DFT results

We ran PET-OMAD-S (machine-learned potential) on hexagonal cadmium molybdenum nitride CdMoN2 [P63mc, No. 186] and found that its shear modulus (Hill average) is 97.11 GPa, its Young's modulus (Hill average) is 252.3 GPa, its elastic constant C11 is 377.6 GPa, its elastic constant C12 is 134.1 GPa, its elastic constant C13 is 100.8 GPa and its elastic constant C33 is 459.2 GPa.